DFT results

When SiH₃Cl/H(1 ML, fcc)/Ru(0001) (molecular adsorption, coverage 0.99 nm⁻²) is calculated with rev-vdW-DF2 (remark: not checked against measurements), the adsorption energy (negative if bound) is -0.27 eV.
When an isolated neutral O–Hf atom pair (lowest state found, head-on (180° c.m. scattering), c.m. energies) is calculated with scalar-relativistic LDA (remark: not checked against measurements), the distance of closest approach (at 300 eV) is 0.670 Å, the distance of closest approach (at 1000 eV) is 0.4725 Å and the distance of closest approach (at 3000 eV) is 0.3216 Å.
We ran LAK on r2SCAN geometries on an O atom (bonded to 1 In and 2 Zn; 2.59 Å from the defect) at interstitial H (charge -1; as H on metal; nearest metals Zn at 1.7 Å, Zn at 1.7 Å, In at 2.8 Å, Ga at 3.0 Å and Zn at 3.4 Å) in a-InGaZnO (In:Ga:Zn = 1:1:4) (remark: such values missed their lab check; a learned potential made the glass; usually not the lowest form at this charge) and found that its quadrupole coupling C_Q of ¹⁷O is 3.61 MHz.
When TiO₂ (brookite, 5 Zr in place of Ti per 8 f.u. cell) (one quasi-random realization, no residual stress) is calculated with PBEsol (remark: the same calculation in r2SCAN+rVV10 missed its lab check; these methods wrongly put other TiO2 phases below rutile; the brookite cell's phonons weren't tested), the energy relative to the rutile phase is -43.8 meV per formula unit.
We ran rev-vdW-DF2 on the reaction cyclo[CH(SiI3)CHCHCHCH]* → cyclo[CH(SiI2)CHCHCHCH]* + I* on Ni/Si-terminated NiSi(111) (remark: not checked against measurements) and found that its reaction energy (each species adsorbed separately) is -1.58 eV.
We ran HSE06 on r2SCAN geometries on an In atom (bonded to 5 O; 3.82 Å from the defect) at an O vacancy (charge +2; the missing O was bonded to 1 In and 2 Zn; nearest metals Zn at 2.2 Å, In at 2.6 Å, Zn at 2.9 Å, Zn at 3.2 Å and In at 3.2 Å) in amorphous In-Ga-Zn oxide (In:Ga:Zn = 3:1:2) (remark: such values missed their lab check, which had only other elements; a learned potential made the glass) and found that its quadrupole coupling C_Q of ¹¹⁵In is -183 MHz.
When initially bare AlN(10-10), after adsorbing 2.2 H per nm² (0.93 nm² cell) is calculated with r2SCAN+rVV10 (remark: from a provisional projection), the mean ICOHP of the intact back bonds to N before the modification (surface Al bonded to 1 H of the added atoms) is -6.41 eV and the mean ICOHP of the intact back bonds to N after the modification (surface Al bonded to 1 H of the added atoms) is -5.02 eV.
When a Ca_{In} center in c-In₂O₃ (charge +1, spin 1, on the In site with 6 O at a mean 2.18 Å, about Ci symmetry, nucleus: In with 5 O at 2.08 to 2.21 Å, 2.55 Å from the atom with the most spin, mean of 2 alike) is calculated with r2SCAN on HSE06 geometries (remark: a lower, rearranged state exists; the isotropic part lacks core polarization), the isotropic ¹¹⁵In hyperfine coupling a is -97.0 MHz and the axial ¹¹⁵In hyperfine coupling b (A∥ = a + 2b) is -1.19 MHz.